DFT results

Formula; Space group; lab value; Functional; Energy of formation [eV per atom]
Sn2ClF7; No. 99; -; r2SCAN+rVV10; -2.48
sodium copper manganese oxide (Na4CuMn5O10); No. 12; -; r2SCAN; -1.91
rubidium gadolinium oxide (Rb3GdO3); No. 64; -; r2SCAN; -2.07
lanthanum nickel cobalt oxide (La2NiCoO6); No. 148; -; r2SCAN+U; -2.53
FeVF6; P2/c; -; r2SCAN+rVV10; -2.98
Nb2O3I4; No. 5; -; HSE06+D3; -1.47
CsCl-type MgPd; -; -; PBE; -0.72
lead lutetium selenide (PbLu2Se4); No. 119; -; r2SCAN+rVV10; -1.57
LaAgTc2O6; Pmma; -; r2SCAN; -1.98
potassium palladium sulfide (K2Pd3S4); No. 70; -; r2SCAN+rVV10; -0.83
sodium palladium selenide (NaPdSe); No. 55; -; r2SCAN; -0.66
vanadium iron phosphide (V4FeP3); No. 182; -; PBE; -0.71
yttrium orthoborate; No. 155; -; r2SCAN; -3.32
B2 europium monotelluride; -; EuTe (rock-salt, Fm-3m): formation enthalpy = -389.9 kJ/mol (298 K); r2SCAN; -1.69
K2Mn3S4; C222; -; PBE; -0.94
NbSiO4; No. 141; -; r2SCAN; -2.81